Calculated properties

At the r²SCAN + SOC level, FeCrO4F [C2/c] shows a Fe orbital magnetic moment (spin quantization axis along [1 0 0.62]) of 0.014 Bohr magnetons and an orbital magnetic moment of iron with spins along the b axis of 0.014 Bohr magnetons. At the r²SCAN+rVV10 with HSE06 band edges level, F on O's site in C9H7NO4Zn [C2/c] (site 8f at 0.06 0.1 0.57, in equilibrium with the phases into which the crystal would decompose) shows a defect formation energy ΔHD,q (q = +1, EF = EV) of -0.79 eV. According to r²SCAN + SOC, BaFe2O4 [P6322] has a magnetocrystalline anisotropy energy per unit volume of 0.14 MJ/m³ and a MCA energy of 0.049 meV per magnetic atom. According to r2SCAN, La2Rh3IrGa4 [P-4m2] has an abs(CQ) for Ir of 180 MHz and a highest-frequency Ir NQR line of 90.0 MHz. According to r²SCAN shifted to the HSE06 gap, HgSbF6 [P42/mcm] has a 589 nm absorption coefficient due to k-conserving transitions of 13 per μm. At the r²SCAN+rVV10 level, the 189Os Mössbauer resonance in Ag2PbOsCl8 [P2/m] shows a signed quadrupole coupling constant (QCC) of Os of 11.39 mm/s, a Vzz at the Os nucleus of 16.0 ×10²¹ V/m² and a ηQ(Os) of 0.79. According to r2SCAN, Ba2PtAg3Sn4 [P-4m2] has a ηQ(Ba) of 0.02, a Vzz at the Pt nucleus of 6.59 ×10²¹ V/m² and a ηQ(Pt) of 0.00. According to r²SCAN+U, MgMnP2O7 [C2] has an RMS atomic displacement (P, a axis, 298 K) of 0.063 Å, a b-axis RMS displacement of P at 298 K of 0.068 Å, a 298 K rms displacement ⟨u_c²⟩^(1/2) of phosphorus atoms of 0.062 Å, an RMS atomic displacement (O, a axis, 298 K) of 0.093 Å, a b-axis RMS displacement of O at 298 K of 0.092 Å and a 298 K rms displacement ⟨u_c²⟩^(1/2) of oxygen atoms of 0.092 Å. At the HSE06 level, substitutional fluorine on the tellurium site in TiGeTe6 [C2/m] (4i position, fractional coordinates 0.35, 0, 0.98) (remark: further charges may be stable) shows a (+/−) CTL above the VBM of 0.37 eV and a (+/−) CTL below the CBM of 0.19 eV. At the r2SCAN level, SrIrAl5 [P4/mmm] shows a Vzz at the Ir nucleus of 2.23 ×10²¹ V/m² and a ηQ(Ir) of 0.00. According to r2SCAN, YScPt2 [P4/mmm] has a Vzz at the Pt nucleus of -3.16 ×10²¹ V/m² and a ηQ(Pt) of 0.00. At the r2SCAN level, La2ZrTiIr2 [Ibam] shows a ηQ(La) of 0.08. At the r²SCAN + SOC level, Sc2Co3Ga4 [Fmmm] shows a local orbital moment on Sc for spin quantisation along the a axis of -0.010 Bohr magnetons, a local orbital moment on Ga for spin quantisation along the a axis of -0.001 Bohr magnetons, an orbital magnetic moment of scandium with spins along the b axis of -0.010 Bohr magnetons and an orbital magnetic moment of gallium with spins along the b axis of -0.002 Bohr magnetons. At the r²SCAN+rVV10 level, La12Co5Ir [C2/m] shows a Vzz at the Ir nucleus of -3.56 ×10²¹ V/m², a ηQ(Ir) of 0.05, an abs(CQ) for Ir of 70.2 MHz and a highest-frequency Ir NQR line of 35.1 MHz. According to r2SCAN, LaIrGe3 [I4mm] has a Vzz at the Ir nucleus of -10.9 ×10²¹ V/m² and a ηQ(Ir) of 0.00. According to r²SCAN + SOC, hole carriers in InGeTaO6 [P-31c] has a (PF/τ)_max (900 K) of 36 ×10¹⁰ W/(m K² s).